First-principles data

formula & system & theory & remark & result \\
\hline
a free-standing (110) film of 6 cation layers cut from tetragonal (P42/nmc) Hf0.5Zr0.5O2 & indexed on a 3.6 × 3.6 × 5.2 Å cell, Hf and Zr in alternate planes, with 3 H2O taken up on each face per 26 Å² cell & PBEsol on r²SCAN+rVV10 geometries & the same calculation in r2SCAN+rVV10 missed its lab check; the bare film is only metastable & energy change from the bare film (per H2O taken up, negative if favorable) -1.374 eV \\
(0001)-cut slab of B4 (wurtzite, P63mc) AlN with 6 cationic layers and vacuum on both sides & 2×2 supercell, 1 OH⁻ adsorbed on the positive surface and as many H⁺ on the negative surface per 33 Å² cell & PBEsol on r²SCAN+rVV10 geometries & not checked against measurements; unsure, as the film's gap is nearly or fully closed in r2SCAN+rVV10; includes the effect of the field from its faces' net charge; the bare film is only metastable; it may have no barrier to the lower form; only metastable & energy change from the bare film (per pair of charges put on the faces, taking up H2O, negative if favorable) -5.768 eV \\
free-standing HfO2 slab (parent phase: tetragonal P42/nmc, orientation: (101), cation layers: 5) & indexing cell 3.6 Å × 3.6 Å × 5.2 Å, HCl uptake of 3 per 45 Å² per side & PBEsol on r²SCAN+rVV10 geometries & not checked against measurements; the bare film is only metastable; it may have no barrier to the lower form; only metastable & energy change from the bare film (per HCl taken up, negative if favorable) -1.193 eV \\
freestanding (001)-oriented ZrO2 thin film 6 cation layers thick, cut from the ferroelectric orthorhombic Pca2_1 phase & 2 H2O added per 27 Å² cell on each of the two surfaces, polar c axis, (+) and (−) faces those of the as-cut slab & PBEsol on r²SCAN+rVV10 geometries & the same calculation in r2SCAN+rVV10 missed its lab check; the film left that phase as it relaxed, and what it became depends on the search; rough, as the bare film leaves this phase & energy change from the bare film (per H2O taken up, negative if favorable) -1.358 eV \\